rocksalt ZrAs(100)
functional: r2SCAN+rVV10
work function φ: 3.81 eV

Zr2PbN in P63/mmc, (10-10) surface
functional: r²SCAN
work function φ: 3.27 eV

antiperovskite La$_{3}$AlN(210)
functional: r2SCAN+rVV10
work function φ: 2.72 eV

Ta$_{3}$B$_{4}$(141) in #71
functional: r²SCAN
work function φ: 3.96 eV

HfNb$_{2}$C$_{2}$(010) in #71
functional: r²SCAN
work function φ: 3.75 eV

Zr$_{2}$N(110) in #136
functional: PBEsol
work function φ: 3.37 eV

CrB-type YSi in Cmcm, (010) surface
functional: r²SCAN
work function φ: 2.32 eV

SmNi2Sn2(103) surface in P4/nmm, #129, treated as non-magnetic
functional: r²SCAN
work function φ: 4.13 eV

Ta4ZnB in P4/mcc, (102) surface
functional: r²SCAN
work function φ: 4.26 eV

CoPdP(001) in #129, ISPIN = 1
functional: r²SCAN
work function φ: 4.03 eV

V$_{3}$GaC(010) in #63
functional: r²SCAN
work function φ: 4.62 eV

K$_{3}$Mn$_{2}$O$_{8}$(01$\bar{1}$8) in #166
functional: r²SCAN
work function φ: 4.81 eV

Hf$_{2}$AlSi(110) in #38
functional: r²SCAN
work function φ: 4.43 eV

ThPt$_{2}$Ge$_{2}$(112) in #129
functional: r²SCAN
work function φ: 4.06 eV

LiPdSn$_{4}$(114) in #140
functional: r2SCAN+rVV10
work function φ: 4.12 eV

TiSi2-type TiGe$_{2}$(100)
functional: r²SCAN
work function φ: 4.61 eV

Ta2VC2 in R-3m, (01-18) surface
functional: r²SCAN
work function φ: 3.77 eV

Tm$_{3}$CdN(211) in #221
functional: r²SCAN
work function φ: 3.18 eV

Ti$_{3}$GaC(150) in #63
functional: r²SCAN
work function φ: 3.76 eV

Zr$_{4}$N(010) in #64
functional: r²SCAN
work function φ: 3.35 eV

Ti$_{2}$CO(10$\bar{1}$7) in #166
functional: r²SCAN
work function φ: 3.33 eV

orthorhombic Ni$_{2}$Ge(013), ISPIN = 1
functional: r²SCAN
work function φ: 4.94 eV

SrNiGe$_{3}$(100) in #107, ISPIN = 1
functional: r²SCAN
work function φ: 3.77 eV

Y$_{2}$AuS(101) in #63
functional: r²SCAN
work function φ: 3.06 eV